Computed values

Calculations on the reaction Ni(Me-amd)2(g) + Si2H6(g) → NiSi2(s) + 2 HMe-amd(g) + 2 H2(g) (HMe-amd: N,N'-dimethylacetamidine, Me-amd: N,N'-dimethylacetamidinate) with r2SCAN+rVV10//rev-vdW-DF2 (remark: this method missed its lab check, putting depositions too far uphill) yield a reaction energy (electronic) of -2.96 eV, a ΔG at 200 °C with each gas at 1 bar of -3.88 eV, a ΔG at 300 °C with each gas at 1 bar of -4.09 eV and a ΔG at 400 °C with each gas at 1 bar of -4.30 eV.
Calculations on an Al adatom on Fe(100) with RPBE yield an exchange-reaction energy with a surface atom of -0.269 eV.
With DD-r2SCAN, we obtain for Be on Ga's site next to Sn on Ga's site in β-Ga2O3 [C2/m] (in its lowest form at each charge) (remark: not checked against measurements) a relaxation volume of the defect with charge 0 of -1.2 Å3, a biaxial strain coefficient of the formation energy, (001) plane, tensile strain positive, charge state q = 0 of 18 meV/% and a slope of defect formation energy vs. axial tensile strain, uniaxial stress in the [100] direction, q = 0 of -4 meV/%.
With r²SCAN, we obtain for t-phase ZrO2 (space group P42/nmc) (coherent with the (011) plane of the polar phase at 0% biaxial strain, in its own most stable orientation) (remark: the same calculation in r2SCAN+rVV10 missed its lab check) an energy above the polar Pca2_1 film of 34.1 meV per formula unit.